First-principles data

Crystal; Space group; Case; Functional; Remark; Result
ordered BiSbSe0.5Te2.5; -; freestanding sheet; PBEsol; doubtful; E_vac − E_VBM 5.3 eV
cubic cesium hexafluoroaluminate; Fm-3m, No. 225; uniaxial strain ∥ [110]: -0.5%; PBEsol; -; "density ρ 4.578 g cm⁻³; average distance from each atom to its closest neighbor 2.212 Å; minimum distance from Cs to its nearest neighbors 2.781 Å; largest Cs–ligand distance in the first coordination shell 3.311 Å; mean strain normal to the load axis 0.219 %"